{"formula": "AlSb (F-43m) at a substitutional Cd doping level of 5.4×10²⁰ cm⁻³ (Al-site dopant fraction x = 3.12%)", "case": "periodic impurity array (q = 0), undoped r2SCAN+rVV10 latt. params., w/o SOC", "xc": "LAK on r2SCAN geometries", "remark": "the same calculation in HSE06 missed its lab check", "computed change in the band gap (undoped host with as many holes in jellium) [eV]": 0.014, "optical effective mass (undoped host with as many holes in jellium) [m_e]": 0.422, "unscreened plasma energy (undoped host with as many holes in jellium) [eV]": 1.32}